Computed values

crystal	space group	system	theory	result
WMoGe2Si2	P4mm	(110) surface, 9.3 Å film	GGA-PBE	mean distance to the closest neighbouring atom 2.565 Å; distance between the top and bottom atomic planes of the slab 7.348 Å; minimum distance between any two atoms 2.513 Å
In2S3	R-3	(11-20) surface, 12.9 Å film	DFT-LDA	mean distance to the closest neighbouring atom 2.477 Å; distance between the top and bottom atomic planes of the slab 12.73 Å; minimum distance between any two atoms 2.354 Å
W	Im-3m	(110) surface, 4.5 Å film	GGA-PBE	mean distance to the closest neighbouring atom 2.615 Å; distance between the top and bottom atomic planes of the slab 2.074 Å; minimum distance between any two atoms 2.615 Å
ordered Ga$_{0.8}$Al$_{0.2}$P(100)	I$\bar{4}$m2, #119	5.8 Å film	GGA-PBEsol	mean distance to the closest neighbouring atom 2.337 Å; distance between the top and bottom atomic planes of the slab 4.285 Å; minimum distance between any two atoms 2.318 Å
WSeTe	P-3m1	sheet, 3 layers	PBE+D3(BJ)	mean distance to the closest neighbouring atom 2.602 Å; thickness d from the bottommost to the topmost atom 16.79 Å; mean layer spacing 6.639 Å
TiW$_2$SSe$_5$	-	2D form	GGA-PBE	mean distance to the closest neighbouring atom 2.498 Å; thickness d from the bottommost to the topmost atom 3.457 Å; cell length a 3.343 Å; unit cell dimension b 17.43 Å; average nearest-neighbor distance around Ti (CN = 6) 2.527 Å; average nearest-neighbor distance around W (CN = 6) 2.547 Å
LiI(001)	Fm$\bar{3}$m, #225	11.8 Å film	GGA-PBEsol	mean distance to the closest neighbouring atom 2.849 Å; distance between the top and bottom atomic planes of the slab 9.094 Å; minimum distance between any two atoms 2.799 Å
SnGe$_2$S$_2$Se$_3$Te	-	2D form	GGA-PBE	mean distance to the closest neighbouring atom 2.571 Å; thickness d from the bottommost to the topmost atom 3.411 Å; cell length a 3.644 Å; unit cell dimension b 19.41 Å; average nearest-neighbor distance around Sn (CN = 6) 2.651 Å; average nearest-neighbor distance around Ge (CN = 6) 2.627 Å
ordered Ga$_{0.2}$Al$_{0.8}$As(100)	Imm2, #44	8.0 Å film	GGA-PBEsol	mean distance to the closest neighbouring atom 2.441 Å; distance between the top and bottom atomic planes of the slab 6.546 Å; minimum distance between any two atoms 2.429 Å
TiNiGe	Pnma	(001) surface, 10.5 Å film	DFT-LDA	mean distance to the closest neighbouring atom 2.402 Å; distance between the top and bottom atomic planes of the slab 9.167 Å; minimum distance between any two atoms 2.289 Å
LiNbO$_3$(001)	C2/c, #15	19.6 Å film	r2SCAN meta-GGA	mean distance to the closest neighbouring atom 1.895 Å; distance between the top and bottom atomic planes of the slab 20.94 Å; minimum distance between any two atoms 1.745 Å
ordered Ta$_{0.5}$Nb$_{0.5}$N(11$\bar{2}$0)	P$\bar{6}$m2, #187	8.9 Å film	GGA-PBEsol	mean distance to the closest neighbouring atom 2.103 Å; distance between the top and bottom atomic planes of the slab 7.344 Å; minimum distance between any two atoms 2.004 Å